Computed values

SrMgIr2O6 (space group P-31m) was studied in r2SCAN, where its mass density equals 7.16 g/cm3, its formation energy with respect to competing phases equals 130 meV per atom and its E_coh per atom equals 5.15 eV per atom.

Be4Fe5OsSi6 (space group P4/mmm, tetragonal) was studied in PBEsol, where its mass density equals 6.94 g/cm3, its formation energy with respect to competing phases equals 79 meV per atom and its DOS at EF equals 0.11 per eV per atom.

Ba3Ni2O6 (space group R-3c, rhombohedral) was studied in r2SCAN+U, where its mass density equals 6.49 g/cm3 and its formation energy with respect to competing phases equals 17 meV per atom.

Lu2MoO6 (space group C2/c) was studied in r2SCAN+U, where its mass density equals 8.21 g/cm3 and its formation energy with respect to competing phases equals -33 meV per atom.